Simulation summary

CaCu (R-3m) was studied in r²SCAN+rVV10, where its interband part of Im ε(ω) at a photon energy of 3 eV equals 3.9 and its interband part of Im ε(ω) at a photon energy of 5 eV equals 2.8.

Ni₃Sb (Pm-3m) was studied in r2SCAN, where its interband part of Im ε(ω) at a photon energy of 3 eV equals 9.0 and its interband part of Im ε(ω) at a photon energy of 5 eV equals 8.5.

LaAcSn6 (P4/mmm) was studied in r2SCAN, where its interband part of Im ε(ω) at a photon energy of 0.5 eV equals 87, its interband part of Im ε(ω) at a photon energy of 0.75 eV equals 41, its interband part of Im ε(ω) at a photon energy of 1 eV equals 44, its interband part of Im ε(ω) at a photon energy of 1.25 eV equals 37, its interband part of Im ε(ω) at a photon energy of 1.5 eV equals 30 and its interband part of Im ε(ω) at a photon energy of 2 eV equals 19.

Within r2SCAN, LaNiCuZn (R3m) is found to have an interband part of Im ε(ω) at a photon energy of 3 eV of 9.7 and an interband part of Im ε(ω) at a photon energy of 5 eV of 4.7.

LaMg₂Bi₂ (Cmcm) was studied in r²SCAN+rVV10, where its interband part of Im ε(ω) at a photon energy of 3 eV equals 20 and its interband part of Im ε(ω) at a photon energy of 5 eV equals 5.6.

Within r2SCAN, W₂Mo (C2/m) is found to have an interband part of Im ε(ω) at a photon energy of 0.5 eV of 21, an interband part of Im ε(ω) at a photon energy of 0.75 eV of 26, an interband part of Im ε(ω) at a photon energy of 1 eV of 21, an interband part of Im ε(ω) at a photon energy of 1.25 eV of 18, an interband part of Im ε(ω) at a photon energy of 1.5 eV of 19 and an interband part of Im ε(ω) at a photon energy of 2 eV of 28.

Within r2SCAN, ordered Sr₀.₅Ca₀.₅GaSn (P6₃/mmc) is found to have an interband part of Im ε(ω) at a photon energy of 0.5 eV of 2.1, an interband part of Im ε(ω) at a photon energy of 0.75 eV of 3.8, an interband part of Im ε(ω) at a photon energy of 1 eV of 5.3, an interband part of Im ε(ω) at a photon energy of 1.25 eV of 8.3, an interband part of Im ε(ω) at a photon energy of 1.5 eV of 16 and an interband part of Im ε(ω) at a photon energy of 2 eV of 32.

Ta3Pt (Pm-3n) was studied in r2SCAN, where its interband part of Im ε(ω) at a photon energy of 3 eV equals 17 and its interband part of Im ε(ω) at a photon energy of 5 eV equals 11.

La3Fe (P-1) was studied in r2SCAN, where its interband part of Im ε(ω) at a photon energy of 3 eV equals 14 and its interband part of Im ε(ω) at a photon energy of 5 eV equals 5.0.

Within r2SCAN, Y₂CoCuGe₄ (Amm2) is found to have an interband part of Im ε(ω) at a photon energy of 3 eV of 15 and an interband part of Im ε(ω) at a photon energy of 5 eV of 9.9.

La4Pt2Ag5 (P2/m) was studied in r2SCAN, where its interband part of Im ε(ω) at a photon energy of 0.5 eV equals 83, its interband part of Im ε(ω) at a photon energy of 0.75 eV equals 45, its interband part of Im ε(ω) at a photon energy of 1 eV equals 36, its interband part of Im ε(ω) at a photon energy of 1.25 eV equals 23, its interband part of Im ε(ω) at a photon energy of 1.5 eV equals 18 and its interband part of Im ε(ω) at a photon energy of 2 eV equals 11.

Sr3Ga2Si2 (Immm) was studied in r2SCAN, where its interband part of Im ε(ω) at a photon energy of 0.5 eV equals 3.5, its interband part of Im ε(ω) at a photon energy of 0.75 eV equals 4.6, its interband part of Im ε(ω) at a photon energy of 1 eV equals 10, its interband part of Im ε(ω) at a photon energy of 1.25 eV equals 10, its interband part of Im ε(ω) at a photon energy of 1.5 eV equals 8.6 and its interband part of Im ε(ω) at a photon energy of 2 eV equals 13.

IrZn₄Ga (C2/c) was studied in r2SCAN, where its interband part of Im ε(ω) at a photon energy of 3 eV equals 21 and its interband part of Im ε(ω) at a photon energy of 5 eV equals 11.

Sr₂IrIn₈ (P4/mmm) was studied in r2SCAN, where its interband part of Im ε(ω) at a photon energy of 3 eV equals 7.1 and its interband part of Im ε(ω) at a photon energy of 5 eV equals 4.9.

Within r2SCAN, Ca8IrPd2 (C2/m) is found to have an interband part of Im ε(ω) at a photon energy of 3 eV of 5.4 and an interband part of Im ε(ω) at a photon energy of 5 eV of 4.8.

NaCu₆Se₄ (R-3m) was studied in r2SCAN, where its interband part of Im ε(ω) at a photon energy of 0.5 eV equals 16, its interband part of Im ε(ω) at a photon energy of 0.75 eV equals 6.2, its interband part of Im ε(ω) at a photon energy of 1 eV equals 2.7, its interband part of Im ε(ω) at a photon energy of 1.25 eV equals 3.4, its interband part of Im ε(ω) at a photon energy of 1.5 eV equals 3.6 and its interband part of Im ε(ω) at a photon energy of 2 eV equals 3.9.